Computed values

## the aqueous cleavage of the Hf-O bond of Hf(OH)3-OHf(OH)3 (a cluster model of HfO2) by H3PO4, 1 further explicit water, etchant at 1 mol/L, an alternative to the lowest path found, a path on which the metal first binds the new group
r²SCAN-D4/SMD//B3LYP-D4 results
remark: this method missed its lab check; the metal has fewer neighbors than in many solids, so may react far more easily than its film; the metal may hold too few waters; ωB97M-V's barriers on metals are below measured ones; forms with a further bridge, which can be much lower, were left out
activation free energy at 25 °C (largest rise from the reactants or any earlier minimum): 53.2 kJ/mol

## amorphous In<sub>2</sub>O<sub>3</sub> (a-In<sub>2</sub>O<sub>3</sub>), O atom (bonded to 4 In at 2.11 to 2.41 Å), pristine, quenched model 6
LAK on r²SCAN geometries results
remark: such values missed their lab check; a learned potential made the glass
¹⁷O C_Q: 3.60 MHz

## monoclinic zirconium dioxide [P2<sub>1</sub>/c], Zr self-interstitial (Zr<sub>i</sub>), net magnetization 0 μB (q = +4), 1 μB (q = +3)
HSE06 results
remark: an unsure charge correction; such energies were too low in their lab check
classical (Franck-Condon) emission energy for radiative electron capture at charge +4: 1.49 eV
vertical absorption energy for exciting an electron from the defect at charge +3 to the conduction band: 3.16 eV

## surface reaction SiH<sub>3</sub>CH<sub>3</sub>* → SiH<sub>2</sub>CH<sub>3</sub>* + H* on CoSi (100), Co/Si-terminated, carrying 1.9 EtCp per nm² beforehand, periodic surface cell of 1.56 square nanometres
r²SCAN+rVV10//rev-vdW-DF2 results
remark: the same calculation in rev-vdW-DF2 missed its lab check on clean surfaces' barriers; the slab's lower magnetic state isn't used; the clean surface's cell may differ in width
transition-state energy relative to that on the clean surface, both referenced to the gas phase: 0.05 eV

## copper on Si sites in the tetragonal WSi<sub>2</sub>(110) / Ta-terminated WC-type TaN(0001) coincidence interface, interfacial solute density of one atom per 0.71 nm², 4:9 surface cells in coincidence at 0.2°, TaN side strained by 3.1% and 2.3%
r²SCAN results
remark: not checked against measurements; an idealized interface, with no sites tried inside the TaN; the host has moments that may be an artifact; the conductor would break within itself first
energy change on moving a substitutional solute atom from bulk WSi<sub>2</sub> to the TaN fracture surface: 0.15 eV

## reaction AlH3(N(CH3)3)* → AlH2(N(CH3)3)* + H* on Mo(110) precovered with 3.6 N(CH3)2 per nm², periodic surface cell of 1.12 square nanometres
harmonic transition-state theory on RPBE//rev-vdW-DF2 results
remark: the layer rearranges into a higher form than its reference, and a lower one may exist; it may split as it lands; may be too fast, as any rise to the separated fragments isn't counted
log10 of the rate constant of the forward reaction in s⁻¹ at 200 °C: 12.6
log10 of the rate constant of the forward reaction in s⁻¹ at 300 °C: 12.7
log10 of the rate constant of the forward reaction in s⁻¹ at 400 °C: 12.8

## 4H-RbNbO<sub>3</sub>, zero applied stress
LDA results
remark: not checked against measurements; the perovskite cell is probably only metastable; the 4H hexagonal cell's phonons weren't tested
energy above the perovskite phase: 322.6 meV per formula unit

## Mo5Si3 [I4/mcm], W5Si3-type structure, in tension along [110], other stresses relaxed
r²SCAN results
remark: past the first instability in r2SCAN
softest optical mode frequency at Γ, 12.5% tensile strain, imaginary values negative: -1.28 THz
softest optical mode frequency at Γ, 15% tensile strain, imaginary values negative: -2.71 THz

## the aqueous cleavage of the Si-Ge bond of SiH2(OH)-GeH3 (a cluster model of SiGe) by water (helped by NH3), 3 further explicit waters, etchant at 1 mol/L, associative path
LC-ωPBE-D3(BJ)/SMD//B3LYP-D4 results
remark: this method missed its lab check
reactant-complex free energy at 25 °C, referenced to the free reactants: 17.4 kJ/mol
relative Gibbs energy of TS1 (Si-O bond forming and H transfer, 25 °C, separated reactants taken as zero): 45.2 kJ/mol
Gibbs free energy of the first intermediate (adduct) relative to the separated reactants at 25 °C: 37.9 kJ/mol
ΔG<sub>TS2</sub> relative to the free reactants (Si-Ge breaking, T = 25 °C): 59.1 kJ/mol
G<sub>rel</sub> of intermediate 2 after bond scission and attachment of a new group to the center (25 °C, reference: separated reactants): 23.6 kJ/mol
Gibbs free energy of TS3 (H transfer) relative to the separated reactants at 25 °C: 31.6 kJ/mol

## amorphous indium gallium zinc oxide with an atomic ratio of In:Ga:Zn = 5:1:3, O atom (neighbours Zn at 2.00 Å (which has 4 O), In at 2.11 Å (5 O), Zn at 2.15 Å (4 O), In at 2.22 Å (5 O); 3.76 Å from the defect) at an O vacancy holding one H (charge -1; as H on metal; the missing O was bonded to 2 In and 2 Zn; nearest metals In at 1.6 Å, In at 2.0 Å, Zn at 2.1 Å, Zn at 3.2 Å and Zn at 3.5 Å)
r²SCAN results
remark: not checked against measurements; a learned potential made the glass; metals trap two of the electrons, and in HSE06 such forms are almost never as stable as charge +1; without the cell's charged background, about 0.2 eV higher per unit of positive charge; with the core hole its sign may differ
O 1s binding energy shift without final-state effects, relative to the O average in the defect-free film: 0.38 eV
initial-state O 1s core-level binding energy shift relative to the same atom in the defect-free structure: 0.49 eV

## amorphous In-Ga-Zn oxide (In:Ga:Zn = 3:2:1), Ga atom (bonded to 4 O at 1.88 to 1.90 Å), defect-free, quenched sample 5
r²SCAN with semicore states results
remark: such values missed their lab check; a learned potential made the glass
C_Q (e²qQ/h) of ⁷¹Ga: 13.8 MHz

## cubic BAs [F-43m], Zn on B's site, charge -1
PBEsol (partly with r²SCAN force constants) + T-matrix results
remark: not checked against measurements
frequency of the lowest phonon-scattering resonance, sharp or broad, determined from scattering phase shifts: 3.3 THz